Simulation summary

* Cs1 I5 Rb4 in Immm, point defect Se$_{\mathrm{I}}$ (site 1 of 3), 1 out of 15: HSE06 (remark: doubtful: two programs disagree under PBEsol) maximum atom-resolved spin moment 0.867 Bohr magnetons
* Cu1 O8 P2 Sr2(001) surface in C2/m, thickness t = 18.8 Å: HSE06 (remark: not the ground state) maximum atom-resolved spin moment 0.770 Bohr magnetons
* Ir1 La1 O6 Sb1(11$\bar{2}$0) surface in P312, thickness t = 10.6 Å: HSE06 maximum atom-resolved spin moment 0.718 Bohr magnetons
* europium hydride chloride in P4/nmm: LDA+U maximum atom-resolved spin moment 6.745 Bohr magnetons
* Cl1 O4 P1 U1 in Cmcm: HSE12s maximum atom-resolved spin moment 1.974 Bohr magnetons
* elemental iron(111) surface in Fm$\bar{3}$m, thickness t = 9.8 Å: rMS-RPBEl (remark: doubtful) maximum atom-resolved spin moment 2.883 Bohr magnetons
* Co4 Fe1 Zr1 in F$\bar{4}$3m: r2SCAN maximum atom-resolved spin moment 3.106 Bohr magnetons
* Cs1 Mo1 O3(001) surface in P2$_1$/m, thickness t = 14.2 Å: r2SCAN maximum atom-resolved spin moment 0.904 Bohr magnetons
* Al1 Cr1 N2 Ti4 in P$\bar{6}$m2: HISS maximum atom-resolved spin moment 3.696 Bohr magnetons
* double perovskite barium holmium niobate: HSE06 maximum atom-resolved spin moment 3.936 Bohr magnetons
* F6 K1 U1 in R$\bar{3}$: HISS maximum atom-resolved spin moment 0.859 Bohr magnetons
* Br6 Cs2 K1 Mo1 in Fm$\bar{3}$m: DD-r2SCANH maximum atom-resolved spin moment 2.596 Bohr magnetons
* Cs1 I3 V1(10$\bar{1}$0) surface in P6$_3$/mmc, thickness t = 20.7 Å: r2SCAN+D3(BJ)-ATM (remark: not the ground state) maximum atom-resolved spin moment 2.787 Bohr magnetons
* Al2 In3 N1 P4 in Cm, point defect In$_{\mathrm{i}}$ (q = 0), 30-atom supercell: r2SCAN+D3(BJ) (remark: doubtful: the result may have an error that comes from the set-up or the analysis) maximum atom-resolved spin moment 0.062 Bohr magnetons
* H3 Li1 O2 in C2/m, point defect Va$_{\mathrm{H}}$ (q = 0) (site 2 of 2), 48-atom supercell: HSE06+D3 (remark: doubtful: two programs disagree under rVV10) maximum atom-resolved spin moment 0.599 Bohr magnetons
* delafossite AgInO2 in R-3m, Ta substituting for Ag, 1 in 7: r2SCAN (remark: doubtful: differences from other cells or methods may come from unequal k-meshes, smearings or other settings) maximum atom-resolved spin moment 0.723 Bohr magnetons
* Cd3MnS2Se2 in C2/m: HSE06 maximum atom-resolved spin moment 4.476 Bohr magnetons
* TaMn4Al3 in P4/mmm, (110) surface, 6.3 Å film: r2SCAN+rVV10 maximum atom-resolved spin moment 3.856 Bohr magnetons
* Ca2 Cr1 O6 Ta1 in C2/m: r2SCAN (remark: not the ground state) maximum atom-resolved spin moment 2.511 Bohr magnetons
* CdI2-type vanadium dibromide, two-dimensional structure, 4-layer-thick film: MS0 (remark: not the ground state) maximum atom-resolved spin moment 2.681 Bohr magnetons
* beta-NiB$_4$O$_7$: BEEF-vdW maximum atom-resolved spin moment 1.627 Bohr magnetons
* Cu1 F6 Ni1(11$\bar{2}$0) surface in R$\bar{3}$, thickness t = 12.2 Å: r2SCAN (remark: doubtful) maximum atom-resolved spin moment 2.069 Bohr magnetons
* O9 Rh1 Sr3 Ti2 in P$\bar{3}$m1: HSE06 maximum atom-resolved spin moment 0.683 Bohr magnetons
* potassium chromium disulfide(11$\bar{2}$0) surface in P$\bar{3}$m1, thickness t = 3.6 Å: HSEsol maximum atom-resolved spin moment 3.102 Bohr magnetons
* Cl6 In1 Ti1 Tl2 in R$\bar{3}$, point defect Pt$_{\mathrm{Ti}}$, 1 out of 4: r2SCAN maximum atom-resolved spin moment 0.823 Bohr magnetons
* huanzalaite (magnesium wolframate), point defect Mo$_{\mathrm{Mg}}$, 1 out of 4: HSE06 (remark: doubtful: differences from other cells or methods may come from unequal k-meshes, smearings or other settings) maximum atom-resolved spin moment 1.930 Bohr magnetons
* Cs1 F6 Mg1 Mn1 Rb1 in Pmmm: HSE06 maximum atom-resolved spin moment 4.259 Bohr magnetons
* Eu2 I2 O1 in Ibam: r2SCAN maximum atom-resolved spin moment 6.569 Bohr magnetons
* F6 Li1 Rb1 Ru1(11$\bar{2}$0) surface in P312, thickness t = 10.6 Å: PBEsol maximum atom-resolved spin moment 2.200 Bohr magnetons
* C1 Cl6 Se1 Sr6 in P4/mmm, point defect C$_{\mathrm{Cl}}$ (q = 0) (site 1 of 3), 28-atom supercell: r2SCAN (remark: doubtful) maximum atom-resolved spin moment 0.768 Bohr magnetons
* Cu2 F6 La1(110) surface in C2/m, thickness t = 14.7 Å: HSE06 maximum atom-resolved spin moment 0.519 Bohr magnetons
* F6 Ru1 Tl1(11$\bar{2}$0) surface in R$\bar{3}$m, thickness t = 7.7 Å: HISS maximum atom-resolved spin moment 1.952 Bohr magnetons